Calculated properties

Task: estimate the r2SCAN+rVV10 result for the band of the umbrella of CH3 bonded to O (2 modes per cell) at the reacting site after the step O-Hf(OMe)3* + H2O → O-Hf(OH)(OMe)2* + MeOH (earlier: Hf(OMe)4 monomer binds at O-H and loses OMe as MeOH) on α-cristobalite SiO$_2$(101) with a single-silanol density of 4.9 nm⁻² (cell covering 1.6 square nanometres) (remark: such values missed their lab check in r2SCAN+rVV10; the product may have lower forms).
Answer: intensity-weighted ⟨ν̃_harm⟩ 1473 cm^-1 and harmonic frequency with H replaced by D 1096 cm^-1